r2SCAN+rVV10 predicts that BeCl₆Na₂Sn (space group R3) has a mn* parallel to the (001) plane of 2.1 m_e and an electron effective mass along c of 1.4 m_e.
r2SCAN+U+rVV10 predicts that Br₆CsNiSc (space group P312) has a mn* parallel to the (001) plane of 17 m_e.